DFT results

mBJ predicts that orthorhombic Cs$_2$CdClI$_3$ in Immm has an electron effective mass m* of 0.58 mₑ.

r2SCAN predicts that monoclinic AlB$_3$P$_3$As in Cm (remark: doubtful) has an electron effective mass m* of 0.35 mₑ.

r2SCAN predicts that monoclinic Ba$_5$MgTe$_5$S in Cm (remark: doubtful) has an electron effective mass m* of 0.43 mₑ.

BEEF-vdW gives Cu2HfSSe2 in C2/m (remark: doubtful) an electron effective mass m* of 0.35 mₑ.

r2SCAN+D3(BJ) gives monoclinic GeF$_4$ in C2/c an electron effective mass m* of 0.70 mₑ.

rev-vdW-DF2 predicts that tetragonal OCl$_2$ in I4$_1$/amd has an electron effective mass m* of 0.66 mₑ.

rev-vdW-DF2 gives beta-PbO in Pbcm (-0.8% uniaxial strain along [001]) an electron effective mass m* of 0.33 mₑ.

PBEsol gives monoclinic NaGaCr$_2$O$_8$ in C2/m ((100)-plane biaxial strain: +3.6%) an electron effective mass m* of 2.28 mₑ.

PBEsol gives tetragonal PbCdF$_4$ in P4/mmm (under 15 GPa) an electron effective mass m* of 0.42 mₑ.

r2SCAN predicts that Si2CN4 in Aea2 (-3% biaxial strain in the (010) plane) has an electron effective mass m* of 0.86 mₑ.

HSE06 predicts that Li2Ga2SiS6 in Cc has an electron effective mass m* of 0.44 mₑ.

PBEsol+D3(BJ) gives orthorhombic Cu$_2$CdSiTe$_4$ in Ama2 an electron effective mass m* of 0.08 mₑ.